sapphire (aluminum oxide), C$_\text{Al}$ center, defect charge -1, C3 point symmetry by RPBE at r2SCAN's lattice (remark: further local modes may be missing) -> mean distance from C to 3 O neighbours (for the defect's C) 1.505 Å
α-quartz silicon dioxide, nearest-neighbor C$_\text{Si}$–Cu$_\text{i}$ pair, defect charge +2, C1 point symmetry by r2SCAN -> mean distance from C to 3 O neighbours (for the defect's C) 1.285 Å, net spin moment 1 μB